Calculated properties

Ni3Cu3Zn2B (P-62m) by r²SCAN → Ni–B nearest-neighbor distance 2.03 Å, Cu–Zn nearest-neighbor distance 2.44 Å
calcium hydroxide-II by r²SCAN → O–H nearest-neighbor distance 0.97 Å, Ca–O nearest-neighbor distance 2.35 Å
La3SiTe2 (Fddd) by r2SCAN+rVV10 → La–Si nearest-neighbor distance 3.05 Å, La–Te nearest-neighbor distance 3.21 Å
Tl2CuVS4 (Fddd) by r2SCAN+rVV10 → V–S nearest-neighbor distance 2.16 Å, Cu–S nearest-neighbor distance 2.29 Å, Tl–S nearest-neighbor distance 3.19 Å
NdPtGa (Pnma) by r²SCAN → Pt–Ga nearest-neighbor distance 2.63 Å, Nd–Pt nearest-neighbor distance 2.98 Å
Y2PtCu (P2_1/m) by r²SCAN → Pt–Cu nearest-neighbor distance 2.74 Å, Y–Cu nearest-neighbor distance 2.91 Å
HfTiZn6 (P4/mmm) by r²SCAN → Ti–Zn nearest-neighbor distance 2.73 Å, distance between nearest zinc atoms 2.73 Å, Hf–Zn nearest-neighbor distance 2.80 Å
SrZnGe2 (Cmcm) by r²SCAN → Zn–Ge nearest-neighbor distance 2.46 Å, Sr–Ge nearest-neighbor distance 3.34 Å